Calculations on AlLaPt4 (Cmmm) with r2SCAN meta-GGA yield a bare plasma frequency ωpl of 4.32 eV, a r.m.s. Fermi speed of 6.62 ×10⁵ m/s, an electrical resistivity times electron MFP of 18.7 ×10⁻¹⁶ Ω m², a lowest free-carrier plasma energy of 4.15 eV, a ħω_p (max) of 4.54 eV and a ρ0λ along the best axis of 16.9 ×10⁻¹⁶ Ω m².
Calculations on Au4Ba2BiSn3 (P-4m2) with r2SCAN meta-GGA yield a bare plasma frequency ωpl of 4.23 eV, a r.m.s. Fermi speed of 6.64 ×10⁵ m/s, an electrical resistivity times electron MFP of 19.7 ×10⁻¹⁶ Ω m², a lowest free-carrier plasma energy of 2.79 eV, a ħω_p (max) of 4.79 eV and a ρ0λ along the best axis of 15.5 ×10⁻¹⁶ Ω m².
With r2SCAN meta-GGA, we obtain for CuGaY4Zn2 (R-3m) a bare plasma frequency ωpl of 3.77 eV, a r.m.s. Fermi speed of 3.94 ×10⁵ m/s, an electrical resistivity times electron MFP of 14.6 ×10⁻¹⁶ Ω m², a lowest free-carrier plasma energy of 3.74 eV, a ħω_p (max) of 3.82 eV and a ρ0λ along the best axis of 14.6 ×10⁻¹⁶ Ω m².
With r2SCAN meta-GGA, we obtain for Al2IrPd (Fm-3m) a bare plasma frequency ωpl of 7.12 eV, a r.m.s. Fermi speed of 8.21 ×10⁵ m/s and an electrical resistivity times electron MFP of 8.51 ×10⁻¹⁶ Ω m².
Calculations on Au3In2Sb2 (C2/m) with r2SCAN meta-GGA yield a bare plasma frequency ωpl of 5.52 eV, a r.m.s. Fermi speed of 8.66 ×10⁵ m/s, an electrical resistivity times electron MFP of 14.9 ×10⁻¹⁶ Ω m², a lowest free-carrier plasma energy of 4.69 eV, a ħω_p (max) of 6.21 eV and a ρ0λ along the best axis of 12.5 ×10⁻¹⁶ Ω m².
With r2SCAN meta-GGA, we obtain for CN2Ti8 (C2/m) a bare plasma frequency ωpl of 2.05 eV, a r.m.s. Fermi speed of 1.78 ×10⁵ m/s, an electrical resistivity times electron MFP of 22.9 ×10⁻¹⁶ Ω m², a lowest free-carrier plasma energy of 1.85 eV, a ħω_p (max) of 2.18 eV and a ρ0λ along the best axis of 19.7 ×10⁻¹⁶ Ω m².
With r2SCAN meta-GGA, we obtain for GaInTi2 (P4/mmm) a bare plasma frequency ωpl of 4.54 eV, a r.m.s. Fermi speed of 4.64 ×10⁵ m/s, an electrical resistivity times electron MFP of 11.4 ×10⁻¹⁶ Ω m², a lowest free-carrier plasma energy of 3.90 eV, a ħω_p (max) of 4.83 eV and a ρ0λ along the best axis of 10.3 ×10⁻¹⁶ Ω m².
With r2SCAN meta-GGA, we obtain for PtAuGa4 (P4/mmm) a bare plasma frequency ωpl of 7.47 eV, a r.m.s. Fermi speed of 10.6 ×10⁵ m/s, an electrical resistivity times electron MFP of 9.81 ×10⁻¹⁶ Ω m², a lowest free-carrier plasma energy of 7.13 eV, a ħω_p (max) of 7.64 eV and a ρ0λ along the best axis of 9.37 ×10⁻¹⁶ Ω m².
Calculations on Cr3Ir3Rh2 (Immm) with r2SCAN meta-GGA yield a bare plasma frequency ωpl of 4.41 eV, a r.m.s. Fermi speed of 3.86 ×10⁵ m/s, an electrical resistivity times electron MFP of 10.7 ×10⁻¹⁶ Ω m², a lowest free-carrier plasma energy of 3.55 eV, a ħω_p (max) of 4.79 eV and a ρ0λ along the best axis of 9.07 ×10⁻¹⁶ Ω m².
With r2SCAN meta-GGA, we obtain for Ir2MgPtY3Zn2 (Amm2) a bare plasma frequency ωpl of 3.43 eV, a r.m.s. Fermi speed of 3.79 ×10⁵ m/s, an electrical resistivity times electron MFP of 17.2 ×10⁻¹⁶ Ω m², a lowest free-carrier plasma energy of 3.01 eV, a ħω_p (max) of 4.04 eV and a ρ0λ along the best axis of 12.3 ×10⁻¹⁶ Ω m².
With r2SCAN meta-GGA, we obtain for Ce2NpN2Se2 (C2/m) a bare plasma frequency ωpl of 0.51 eV, a r.m.s. Fermi speed of 1.63 ×10⁵ m/s, an electrical resistivity times electron MFP of 441 ×10⁻¹⁶ Ω m², a lowest free-carrier plasma energy of 0.31 eV, a ħω_p (max) of 0.70 eV and a ρ0λ along the best axis of 318 ×10⁻¹⁶ Ω m².
Calculations on Ca4LaSr2 (P3m1) with r2SCAN meta-GGA yield a bare plasma frequency ωpl of 0.99 eV, a r.m.s. Fermi speed of 1.95 ×10⁵ m/s, an electrical resistivity times electron MFP of 116 ×10⁻¹⁶ Ω m², a lowest free-carrier plasma energy of 0.14 eV, a ħω_p (max) of 1.20 eV and a ρ0λ along the best axis of 78.4 ×10⁻¹⁶ Ω m².
Calculations on Pt4YZn (F-43m) with r2SCAN meta-GGA yield a bare plasma frequency ωpl of 4.28 eV, a r.m.s. Fermi speed of 6.08 ×10⁵ m/s and an electrical resistivity times electron MFP of 16.7 ×10⁻¹⁶ Ω m².
With r2SCAN meta-GGA, we obtain for Au2LiZn2 (C2/m) a bare plasma frequency ωpl of 7.66 eV, a r.m.s. Fermi speed of 11.9 ×10⁵ m/s, an electrical resistivity times electron MFP of 10.2 ×10⁻¹⁶ Ω m², a lowest free-carrier plasma energy of 7.11 eV, a ħω_p (max) of 8.33 eV and a ρ0λ along the best axis of 8.63 ×10⁻¹⁶ Ω m².
With r2SCAN meta-GGA, we obtain for CNbTa (P3m1) a bare plasma frequency ωpl of 3.37 eV, a r.m.s. Fermi speed of 5.20 ×10⁵ m/s, an electrical resistivity times electron MFP of 24.4 ×10⁻¹⁶ Ω m², a lowest free-carrier plasma energy of 3.27 eV, a ħω_p (max) of 3.57 eV and a ρ0λ along the best axis of 22.0 ×10⁻¹⁶ Ω m².
Calculations on Br6PSc4 (Pbam) with r2SCAN+rVV10 yield a bare plasma frequency ωpl of 1.19 eV, a r.m.s. Fermi speed of 2.77 ×10⁵ m/s, an electrical resistivity times electron MFP of 101 ×10⁻¹⁶ Ω m², a lowest free-carrier plasma energy of 0.29 eV, a ħω_p (max) of 2.02 eV and a ρ0λ along the best axis of 35.5 ×10⁻¹⁶ Ω m².
With r2SCAN meta-GGA, we obtain for CoFeP (P-62m) a bare plasma frequency ωpl of 1.78 eV, a r.m.s. Fermi speed of 2.96 ×10⁵ m/s, an electrical resistivity times electron MFP of 57.9 ×10⁻¹⁶ Ω m², a lowest free-carrier plasma energy of 1.39 eV, a ħω_p (max) of 1.94 eV and a ρ0λ along the best axis of 51.2 ×10⁻¹⁶ Ω m².
With r2SCAN meta-GGA, we obtain for MgPdPt2 (P4/mmm) a bare plasma frequency ωpl of 6.14 eV, a r.m.s. Fermi speed of 4.69 ×10⁵ m/s, an electrical resistivity times electron MFP of 6.67 ×10⁻¹⁶ Ω m², a lowest free-carrier plasma energy of 5.87 eV, a ħω_p (max) of 6.27 eV and a ρ0λ along the best axis of 6.66 ×10⁻¹⁶ Ω m².
Calculations on AuTaTi (P4/nmm) with r2SCAN meta-GGA yield a bare plasma frequency ωpl of 4.40 eV, a r.m.s. Fermi speed of 3.86 ×10⁵ m/s, an electrical resistivity times electron MFP of 10.1 ×10⁻¹⁶ Ω m², a lowest free-carrier plasma energy of 3.41 eV, a ħω_p (max) of 4.81 eV and a ρ0λ along the best axis of 8.31 ×10⁻¹⁶ Ω m².
With r2SCAN meta-GGA, we obtain for Fe6Ge2C (P4/mmm) a bare plasma frequency ωpl of 2.78 eV, a r.m.s. Fermi speed of 2.77 ×10⁵ m/s, an electrical resistivity times electron MFP of 18.9 ×10⁻¹⁶ Ω m², a lowest free-carrier plasma energy of 1.98 eV, a ħω_p (max) of 3.10 eV and a ρ0λ along the best axis of 15.3 ×10⁻¹⁶ Ω m².
With r2SCAN meta-GGA, we obtain for CuZnS2 (R3m) a bare plasma frequency ωpl of 3.69 eV, a r.m.s. Fermi speed of 4.56 ×10⁵ m/s, an electrical resistivity times electron MFP of 17.0 ×10⁻¹⁶ Ω m², a lowest free-carrier plasma energy of 3.13 eV, a ħω_p (max) of 3.94 eV and a ρ0λ along the best axis of 14.7 ×10⁻¹⁶ Ω m².
With r2SCAN meta-GGA, we obtain for Au4MgTi (P4/mmm) a bare plasma frequency ωpl of 3.70 eV, a r.m.s. Fermi speed of 4.78 ×10⁵ m/s, an electrical resistivity times electron MFP of 18.2 ×10⁻¹⁶ Ω m², a lowest free-carrier plasma energy of 3.44 eV, a ħω_p (max) of 3.82 eV and a ρ0λ along the best axis of 17.7 ×10⁻¹⁶ Ω m².
Calculations on AuPt6W (P4/mmm) with r2SCAN meta-GGA yield a bare plasma frequency ωpl of 3.77 eV, a r.m.s. Fermi speed of 3.67 ×10⁵ m/s, an electrical resistivity times electron MFP of 14.5 ×10⁻¹⁶ Ω m², a lowest free-carrier plasma energy of 2.61 eV, a ħω_p (max) of 4.23 eV and a ρ0λ along the best axis of 12.1 ×10⁻¹⁶ Ω m².
Calculations on Ag6GaIn (R-3) with r2SCAN meta-GGA yield a bare plasma frequency ωpl of 6.09 eV, a r.m.s. Fermi speed of 10.2 ×10⁵ m/s, an electrical resistivity times electron MFP of 14.3 ×10⁻¹⁶ Ω m², a lowest free-carrier plasma energy of 5.92 eV, a ħω_p (max) of 6.17 eV and a ρ0λ along the best axis of 14.0 ×10⁻¹⁶ Ω m².
With r2SCAN meta-GGA, we obtain for AuGa12Y3 (P4/mmm) a bare plasma frequency ωpl of 4.84 eV, a r.m.s. Fermi speed of 7.26 ×10⁵ m/s, an electrical resistivity times electron MFP of 16.3 ×10⁻¹⁶ Ω m², a lowest free-carrier plasma energy of 3.42 eV, a ħω_p (max) of 5.41 eV and a ρ0λ along the best axis of 13.5 ×10⁻¹⁶ Ω m².
With r2SCAN meta-GGA, we obtain for Rh2RuSc4 (R-3m) a bare plasma frequency ωpl of 2.67 eV, a r.m.s. Fermi speed of 3.03 ×10⁵ m/s, an electrical resistivity times electron MFP of 22.4 ×10⁻¹⁶ Ω m², a lowest free-carrier plasma energy of 2.62 eV, a ħω_p (max) of 2.78 eV and a ρ0λ along the best axis of 20.8 ×10⁻¹⁶ Ω m².
With r2SCAN meta-GGA, we obtain for IrMnP (Pnma) a bare plasma frequency ωpl of 3.21 eV, a r.m.s. Fermi speed of 3.65 ×10⁵ m/s, an electrical resistivity times electron MFP of 19.2 ×10⁻¹⁶ Ω m², a lowest free-carrier plasma energy of 2.85 eV, a ħω_p (max) of 3.42 eV and a ρ0λ along the best axis of 16.9 ×10⁻¹⁶ Ω m².
With r2SCAN meta-GGA, we obtain for CoRh5W2 (Amm2) a bare plasma frequency ωpl of 3.62 eV, a r.m.s. Fermi speed of 3.84 ×10⁵ m/s, an electrical resistivity times electron MFP of 16.5 ×10⁻¹⁶ Ω m², a lowest free-carrier plasma energy of 3.05 eV, a ħω_p (max) of 4.00 eV and a ρ0λ along the best axis of 13.9 ×10⁻¹⁶ Ω m².
Calculations on GdPt2Sn (P6_3/mmc) with r2SCAN meta-GGA yield a bare plasma frequency ωpl of 4.87 eV, a r.m.s. Fermi speed of 6.36 ×10⁵ m/s, an electrical resistivity times electron MFP of 14.4 ×10⁻¹⁶ Ω m², a lowest free-carrier plasma energy of 3.44 eV, a ħω_p (max) of 5.44 eV and a ρ0λ along the best axis of 11.9 ×10⁻¹⁶ Ω m².
Calculations on AuCaCdIn (Cmc2_1) with r2SCAN meta-GGA yield a bare plasma frequency ωpl of 4.54 eV, a r.m.s. Fermi speed of 6.96 ×10⁵ m/s, an electrical resistivity times electron MFP of 17.9 ×10⁻¹⁶ Ω m², a lowest free-carrier plasma energy of 3.81 eV, a ħω_p (max) of 5.14 eV and a ρ0λ along the best axis of 14.5 ×10⁻¹⁶ Ω m².
With r2SCAN meta-GGA, we obtain for Al3Ca3Ga2 (P6_3/mmc) a bare plasma frequency ωpl of 3.50 eV, a r.m.s. Fermi speed of 5.74 ×10⁵ m/s, an electrical resistivity times electron MFP of 23.7 ×10⁻¹⁶ Ω m², a lowest free-carrier plasma energy of 3.35 eV, a ħω_p (max) of 3.58 eV and a ρ0λ along the best axis of 23.0 ×10⁻¹⁶ Ω m².
Calculations on MgNiRhGa (F-43m) with r2SCAN meta-GGA yield a bare plasma frequency ωpl of 5.32 eV, a r.m.s. Fermi speed of 5.57 ×10⁵ m/s and an electrical resistivity times electron MFP of 12.1 ×10⁻¹⁶ Ω m².